[r2SCAN+D3(BJ)] BiF₅ in #87: theoretical Eg^dir = 3.100 eV
[MACE-MPA-0+D3(BJ) (machine-learned potential)] MoAsF in #160, +2.25% uniaxial deformation along [11̄00], cell otherwise fixed: strain energy = 1.666 meV per atom, σ (uniaxial, tension positive) = 1.127 GPa
[PET-MAD-S 1.6 (machine-learned potential)] K₂AgAs in #194: E_form = -0.37 eV/atom
[DFT-HSE06] MnTe in I-4m2: maximum local spin moment = 4.404 μB; vs experimental value: MnTe (NiAs type, P63/mmc): ordered moment = 5 μB (for Mn)